At the r²SCAN level, Rh2Cm2O7 (Fd-3m, #227) shows a reflectance at 450 nm of 32 %, a reflectance at 550 nm of 22 %, a reflectance at 633 nm of 16 % and a reflectance at 650 nm of 15 %. At the r²SCAN level, TlCu6O8I (Fm-3m, #225) shows a reflectance at 450 nm of 26 %, a reflectance at 550 nm of 34 %, a reflectance at 633 nm of 31 % and a reflectance at 650 nm of 31 %. According to r²SCAN, Au2PdAl (Cmcm, #63) has a reflectance at 450 nm of 53 %, a reflectance at 550 nm of 61 %, a reflectance at 633 nm of 66 % and a reflectance at 650 nm of 66 %. According to r²SCAN, La2Ag4Ga3Al (P-4m2) has a reflectance at 450 nm of 50 %, a reflectance at 550 nm of 55 %, a reflectance at 633 nm of 60 % and a reflectance at 650 nm of 60 %. At the r²SCAN level, Hf3Co2In3 (P-62m, #189) shows a reflectance at 450 nm of 53 %, a reflectance at 550 nm of 57 %, a reflectance at 633 nm of 57 % and a reflectance at 650 nm of 57 %. At the r²SCAN level, La6Mg23Bi (Fm-3m, #225) shows a reflectance at 450 nm of 61 %, a reflectance at 550 nm of 66 %, a reflectance at 633 nm of 67 % and a reflectance at 650 nm of 66 %. According to r²SCAN, ScMgZr (P4/nmm, #129) has a reflectance at 450 nm of 51 %, a reflectance at 550 nm of 60 %, a reflectance at 633 nm of 63 % and a reflectance at 650 nm of 64 %. At the r²SCAN level, Y5Ga3 (P4/ncc) shows a reflectance at 450 nm of 33 %, a reflectance at 550 nm of 48 %, a reflectance at 633 nm of 61 % and a reflectance at 650 nm of 62 %. According to r²SCAN, Zr4CoSi (P4/mcc) has a reflectance at 450 nm of 52 %, a reflectance at 550 nm of 54 %, a reflectance at 633 nm of 57 % and a reflectance at 650 nm of 58 %. According to r²SCAN, LaMgZn2 (P63/mmc, #194) has a reflectance at 450 nm of 64 %, a reflectance at 550 nm of 64 %, a reflectance at 633 nm of 64 % and a reflectance at 650 nm of 63 %. At the r²SCAN level, 6R-CaGe2 (R-3m) shows a reflectance at 450 nm of 53 %, a reflectance at 550 nm of 48 %, a reflectance at 633 nm of 45 % and a reflectance at 650 nm of 45 %. At the r²SCAN level, SrAcGa3 (Cmcm, #63) shows a reflectance at 450 nm of 46 %, a reflectance at 550 nm of 47 %, a reflectance at 633 nm of 48 % and a reflectance at 650 nm of 47 %. According to r²SCAN, Sr2Pt2Al (C2/c, #15) has a reflectance at 450 nm of 50 %, a reflectance at 550 nm of 58 %, a reflectance at 633 nm of 58 % and a reflectance at 650 nm of 58 %. At the r2SCAN+U level, CrRhO4 (Cmmm, #65) shows a reflectance at 450 nm of 26 %, a reflectance at 550 nm of 20 %, a reflectance at 633 nm of 20 % and a reflectance at 650 nm of 21 %. According to r²SCAN, Mg2In8Sn (C2/m, #12) has a reflectance at 450 nm of 85 %, a reflectance at 550 nm of 84 %, a reflectance at 633 nm of 85 % and a reflectance at 650 nm of 85 %. According to r²SCAN, Pt5ZnGe (P4/mmm, #123) has a reflectance at 450 nm of 65 %, a reflectance at 550 nm of 62 %, a reflectance at 633 nm of 58 % and a reflectance at 650 nm of 59 %.